Simulation summary

Calculations on an Ir<sub>6</sub>Hf<sub>5</sub>Mg(001) slab (space group Immm, orthorhombic) (film thickness 13.0 Å) with PBEsol yield a theoretical band gap of 0.0 eV.